Simulation summary

[HSE12s] AgZn5 (#189): B0 = 79 GPa
[DFT (PBEsol)] Ru3Ga2B2 (#65): B0 = 246 GPa
[SevenNet-l3i5 (machine-learned potential)] Hf3TiC2Te2 (#164): B0 = 148 GPa
[DFT (r2SCAN)] MgO (magnesium oxide): B0 = 174 GPa [measured: bulk modulus 160 GPa (cubic)]
[PET-OMat-S (machine-learned potential)] Ta4Pd4AgAu3 (#5): B0 = 183 GPa
[PET-OMAD-S (machine-learned potential)] LiAlC (#194): B0 = 74 GPa
[PET-OMat-S (machine-learned potential)] Mn2Fe2Al7 (#12): B0 = 125 GPa
[DFT (PBEsol)] NaAu3ZrTe4 (P-42m): B0 = 49 GPa